Task: estimate the r2SCAN+D3(BJ)-ATM result for FrRb2TaO4 (space group I-42m, #121) (biaxially strained by -2% in the (001) plane).
Answer: energy relative to the unstrained cell 2.637 meV/atom and mean in-plane stress, positive in tension -0.823 GPa

Q: What does BEEF-vdW give for GaSb3Se4Te2 (space group R3m) (-0.8% biaxial strain in the (0001) plane)?
A: The energy relative to the unstrained cell is 0.923 meV/atom and the mean in-plane stress, positive in tension is -0.590 GPa.

Task: estimate the PET-OMAD-S (machine-learned potential) result for akimotoite (MgSiO3) (space group R-3) (+4.5% uniaxial strain along [0001]).
Answer: energy relative to the unstrained cell 17.14 meV/atom and uniaxial stress, positive in tension 13.38 GPa

Task: estimate the PET-MAD-S 1.6 (machine-learned potential) result for α′-Ag3In (space group Pm-3m, #221) (strained +3.6% in shear between [110] and [001]).
Answer: energy relative to the unstrained cell 2.260 meV/atom and shear stress 1.107 GPa

Task: estimate the PET-MAD-S 1.6 (machine-learned potential) result for Si2N2O (space group Cmc21) (+0.8% biaxial strain in the (100) plane).
Answer: energy relative to the unstrained cell 1.329 meV/atom and mean in-plane stress, positive in tension 2.251 GPa

Task: estimate the DFT (r2SCAN) result for ordered Zn0.5Hg0.5TiO3 (space group R3, #146) (under uniaxial strain of +2.4% in the [0001] direction, other dimensions fixed).
Answer: energy relative to the unstrained cell 4.084 meV/atom and uniaxial stress, positive in tension 4.732 GPa

Q: What does DFT (r2SCAN) give for ordered Sc0.25In0.5Al0.25N (space group R3m, #160) (biaxially strained by -1% in the (0001) plane)?
A: The energy relative to the unstrained cell is 3.709 meV/atom and the mean in-plane stress, positive in tension is -5.049 GPa.

Q: What does DFT-PBEsol give for AgAlO2 (space group P63/mmc) (-1% biaxial strain in the (0001) plane)?
A: The energy relative to the unstrained cell is 2.840 meV/atom and the mean in-plane stress, positive in tension is -3.870 GPa.

Q: What does PET-OMat-S (machine-learned potential) give for Sc3Ni2Zn (space group P4/mmm, #123) (biaxially strained by -1.2% in the (100) plane)?
A: The energy relative to the unstrained cell is 1.905 meV/atom and the mean in-plane stress, positive in tension is -1.542 GPa.

Task: estimate the MACE-MPA-0 (machine-learned potential) result for Ba4GeP (space group P4/mmm, #123) (strained +5.4% in shear between [110] and [001]).
Answer: energy relative to the unstrained cell 2.106 meV/atom and shear stress 0.298 GPa

Q: What does DFT (LDA) give for SrAl2S4 (space group I422, #97) (biaxially strained by -1.6% in the (110) plane)?
A: The energy relative to the unstrained cell is 4.060 meV/atom and the mean in-plane stress, positive in tension is -1.818 GPa.

Task: estimate the DFT (LDA) result for ZrIrSb (space group F-43m) (-3.6% biaxial strain in the (001) plane, other dimensions held).
Answer: energy relative to the unstrained cell 72.01 meV/atom and mean in-plane stress, positive in tension -16.98 GPa

Task: estimate the DFT-PBEsol result for SiO2 (space group P6322, #182) (+2.4% [0001] uniaxial strain).
Answer: energy relative to the unstrained cell 6.087 meV/atom and uniaxial stress, positive in tension 5.188 GPa

Task: estimate the GFN1-xTB (tight binding) result for ordered In0.4Al0.6P0.8Sb0.2 (space group R3m, #160) (biaxially strained by +2% in the (11-20) plane).
Answer: energy relative to the unstrained cell 6.364 meV/atom and mean in-plane stress, positive in tension 2.246 GPa

Q: What does DFT (r2SCAN) give for Ba2Ag2SeTeF2 (space group P4mm) (+3% biaxial strain in the (100) plane)?
A: The energy relative to the unstrained cell is 11.42 meV/atom and the mean in-plane stress, positive in tension is 2.467 GPa.

Q: What does MACE-MPA-0 (machine-learned potential) give for MoMnFeAl (space group P4mm, #99) (biaxially strained by +3.6% in the (100) plane)?
A: The energy relative to the unstrained cell is 25.20 meV/atom and the mean in-plane stress, positive in tension is 8.392 GPa.

Q: What does rigid-ion Morse (force field) give for tetragonal SrTiO3 (space group I4/mcm, #140) (strained +2.4% in shear between [110] and [001]) (remark: doubtful)?
A: The energy relative to the unstrained cell is 2.737 meV/atom and the shear stress is 3.026 GPa.

Q: What does DFT-PBEsol give for RbAu3Si (space group R3m, #160) (biaxially strained by +1.5% in the (11-20) plane)?
A: The energy relative to the unstrained cell is 2.636 meV/atom and the mean in-plane stress, positive in tension is 1.179 GPa.

Q: What does revTPSS give for TaP (space group I41md) (-0.8% uniaxial strain along [110])?
A: The energy relative to the unstrained cell is 1.374 meV/atom and the uniaxial stress, positive in tension is -3.477 GPa.

Q: What does DFT (LDA) give for Mg3Nb2O8 (space group C2/m, #12) (-3% [001] uniaxial strain)?
A: The energy relative to the unstrained cell is 4.620 meV/atom and the uniaxial stress, positive in tension is -3.798 GPa.

Q: What does DFT-PBEsol give for Rb2HfBr4I2 (space group C2/m, #12) (-1.2% [010] uniaxial strain)?
A: The energy relative to the unstrained cell is 0.277 meV/atom and the uniaxial stress, positive in tension is -0.207 GPa.

Task: estimate the DFT-PBEsol result for YSeO3F (space group P21/m, #11) (under uniaxial strain of +1.5% in the [100] direction, other dimensions fixed).
Answer: energy relative to the unstrained cell 1.805 meV/atom and uniaxial stress, positive in tension 2.276 GPa

Task: estimate the SG4 result for In2Al2As3Sb (space group R3m) (+1% uniaxial strain along [1-100]).
Answer: energy relative to the unstrained cell 0.374 meV/atom and uniaxial stress, positive in tension 0.579 GPa

Task: estimate the OFR2 result for Mg2Sc2Ni (space group I4/mmm, #139) (biaxially strained by -2% in the (001) plane) (remark: doubtful).
Answer: energy relative to the unstrained cell 3.599 meV/atom